First-principles data

According to DD-PBE0 on HSE06 geometries, Nb on Zr's site next to a vacancy of O in monoclinic ZrO2 (P21/c) (charge -1, spin 1, on the O site with 4 Zr at a mean 2.21 Å, about C1 symmetry, nucleus: Zr with 6 O at 2.08 to 2.20 Å, 3.31 Å from the atom with the most spin) (remark: not checked against measurements) has a ⁹¹Zr nuclear quadrupole coupling constant (NQCC) of -38.1 MHz.